Crystal  Space group  Theory  Imaginary part of the interband dielectric function at 0.5 eV  Imaginary part of the interband dielectric function at 0.75 eV  Imaginary part of the interband dielectric function at 1 eV  Imaginary part of the interband dielectric function at 1.25 eV  Imaginary part of the interband dielectric function at 1.5 eV  Imaginary part of the interband dielectric function at 2 eV
MgCrZn4  F-43m  DFT-r2SCAN  49  49  28  25  33  30